{"compound": "(010)-oriented orthorhombic B₄Mo₂Zr surface", "space_group": "No. 71", "system": "8.2 Å film", "method": "DFT (r2SCAN)", "DOS within ~0.2 eV of E_F [states/eV per atom]": 0.436}
{"compound": "tetragonal Ge₂MnPdSr", "space_group": "No. 119", "method": "PBEsol+DMFT", "calculated band gap [eV]": 0.0}
{"compound": "(100)-oriented orthorhombic ordered Ga₀.₆Al₀.₄P₀.₆Sb₀.₄ surface", "space_group": "No. 44", "system": "6.1 Å film", "method": "HISS", "IP [eV]": 5.8}
{"compound": "AgIn2", "space_group": "Fm-3m", "system": "neutral N interstitial, 24-atom cell, In-rich", "method": "PET-OMAD-S (machine-learned potential)", "defect formation energy [eV]": 2.1}
{"compound": "orthorhombic Mo₂NbSe₈Ti", "space_group": "No. 25", "system": "Ti_Mo× defect (site 2 of 2), 24-atom cell", "method": "MS-B86bl", "DOS within ~0.4 eV of E_F [states/eV per atom]": 0.564}
{"compound": "trigonal AsLa₃Mg₆P₈Zn₃", "space_group": "No. 157", "system": "close pair", "method": "mBEEF", "remark": "doubtful: it includes the strain energy of another functional's geometry", "binding energy E_b of the defect pair (negative for attraction) [eV]": 0.024}
{"compound": "orthorhombic Ca₃MgO₄", "space_group": "No. 65", "method": "DFT (r2SCAN)", "G_VRH [GPa]": 83.34, "Hill-averaged Young's modulus [GPa]": 204.6, "Poisson's ratio (Voigt–Reuss–Hill average)": 0.227, "aggregate compressional wave velocity V_P [km s⁻¹]": 8.352, "polycrystalline shear wave velocity [km s⁻¹]": 4.962, "elastic Debye temperature θ_D [K]": 699.5}
{"compound": "Al₄CoRh₅", "system": "(110)-oriented film, about 8 Å thick, with Cu for the outermost Al", "method": "hybrid DFT (HSE06)", "calculated band gap [eV]": 0.0}
{"compound": "Cd6ZnTe7", "space_group": "R3m", "method": "mBEEF", "calculated maximum bandgap in the neighbourhood of the Fermi energy [eV]": 1.195, "calculated HOMO-LUMO energy gap ΔE_HL [eV]": 1.195}
{"compound": "TiCo2Al5", "space_group": "I4/mmm", "system": "Ru substituting for Co, 1 in 8", "method": "r2SCAN+rVV10", "DOS within ~0.4 eV of E_F [states/eV per atom]": 0.452}
{"compound": "monoclinic BiSbSc₂Te₆", "space_group": "No. 8", "system": "isolated sheet, 2 layers", "method": "HSE06+D3", "calculated minimum direct band gap [eV]": 1.486}
{"compound": "trigonal Ag₂Co₃", "space_group": "No. 156", "system": "Ni_Co defect (site 5 of 6), 16.7% Ni", "method": "PBEsol+DMFT", "largest long-lived d-shell local moment in the paramagnetic state [μ_B]": 1.610, "largest instantaneous d-shell magnetic moment [μ_B]": 1.861}
{"compound": "trigonal ordered Ba₀.₅Sr₀.₅PdP", "space_group": "No. 164", "system": "Se_P defect, 1 in 8", "method": "WC", "DOS within ~0.4 eV of E_F [states/eV per atom]": 0.560}
{"compound": "orthorhombic ordered Ta₀.₇₅Nb₀.₂₅Co₃", "space_group": "No. 65", "system": "v_Co× defect (site 4 of 4), 32-atom cell", "method": "DFT-PBEsol", "mean radial displacement of the defect's first coordination shell (positive outward) [Å]": -0.008, "max. displacement of host atoms [Å]": 0.081}
{"compound": "orthorhombic Au₂CuPd₅", "space_group": "No. 55", "system": "v_Pd× defect (site 3 of 3), 32-atom cell", "method": "DFT (r2SCAN)", "DOS within ~0.4 eV of E_F [states/eV per atom]": 0.991}
{"compound": "monoclinic La₄Ni₃PtSn₂", "space_group": "No. 8", "method": "DFT-PBEsol", "V/N [Å3/atom]": 23}
{"compound": "rhombohedral La₄O₁₂Ti₃", "space_group": "No. 148", "system": "Ba_La defect (6-fold site), 1 in 12", "method": "DFT (r2SCAN)", "cell parameter a [Å]": 5.576, "unit-cell edge length c [Å]": 26.38, "change in average atomic volume [%]": 1.127}
{"compound": "rhombohedral Co₃FeNi₃", "space_group": "No. 160", "method": "MEAM (force field)", "lowest optical phonon frequency at Γ (imaginary shown as negative) [1/cm]": 64.33}
{"compound": "orthorhombic Ca₂GaIr₂", "space_group": "No. 71", "method": "PET-OMAD-S (machine-learned potential)", "V/N [Å3/atom]": 20}
{"compound": "tetragonal Co₂Ti₃W", "space_group": "No. 123", "method": "DFT-PBEsol", "K_0 [GPa]": 195}
{"compound": "(110)-oriented tetragonal AlO₂Rb surface", "space_group": "No. 122", "system": "4.0 Å film", "method": "r2SCAN+D3(BJ)-ATM", "electron affinity χ [eV]": 1.6}
{"compound": "orthorhombic SeSi", "space_group": "No. 36", "system": "isolated sheet, 1 layer", "method": "HSE06+D3", "remark": "doubtful", "calculated minimum direct band gap [eV]": 0.897, "direction-averaged hole mass m_h (harmonic mean) [m_0]": 0.381}
{"compound": "monoclinic Ba₂O₆SrZn₃", "space_group": "No. 5", "method": "DFT-PBEsol", "V/N [Å3/atom]": 16}
{"compound": "hexagonal GeNi₂", "space_group": "No. 194", "system": "Pt_Ni defect (14-fold site), 1 in 24", "method": "MS-B86bl", "remark": "doubtful: it includes the strain energy of another functional's geometry", "substitution energy [eV]": 0.0}